Computed values

We ran GGA-PBEsol on In2 Sc2 Se1 (R-3m) and found that its density is 5.72 g/cm³, its energy above competing phases is 162 meV/atom and its states at Fermi level is 0.66 per eV per atom.
When Ba2 Rh2 Sn1 (C2/c) is calculated with r²SCAN, the shear modulus is 19 GPa and the Young's modulus is 52 GPa.
We ran r²SCAN on the (02-21) surface of Na1 Nb1 O3 (R-3c) and found that its surface energy is 1.01 J/m2.
We ran HSE06 on Ba3SrTa2O9 (P63/m) and found that its calculated least direct gap is 5.74 eV.
When the (001) surface of Ga1 Ni2 S3 (Cc) (non-spin-polarized) is calculated with GGA-PBEsol, the surface energy is 0.52 J/m2.
We ran r2SCAN, with independent particles on Ba3Ni2O6 (I4/mmm) and found that its film's extinction coefficient k at 193 nm is 0.50, its film's refractive index n at 193 nm is 1.93 and its thickness for an optical density of 3 at 193 nm is 209 nm.
We ran r²SCAN on K6Ti2O7 (P21/c) and found that its energy of formation is -2.42 eV/atom.
When Bi1 S3 Sb2 (P-3m1) is calculated with r2SCAN+rVV10, the calculated band gap is 0.00 eV.
When Ba1 La3 Te4 (Cmmm) is calculated with r2SCAN+rVV10, with independent particles, the film's extinction coefficient k at 365 nm is 0.61 and the film's refractive index n at 365 nm is 2.83.
We ran r2SCAN+rVV10 on Ge1 Li1 Sb1 Se3 (P3m1) and found that its bulk modulus is 45 GPa.
When Nb1 V1 W2 (Immm) is calculated with r²SCAN, the width of the hyperbolic range of photon energy is 0.00 eV, the chroma C* is 3, the lightness L* is 80.2, the redness a* is 2, the yellowness b* is 2 and the least plasma energy over polarisations is 6.68 eV.
We ran r2SCAN+rVV10 on ScInSe2 (R-3m) and found that its shear modulus is 28 GPa and its Young's modulus is 71 GPa.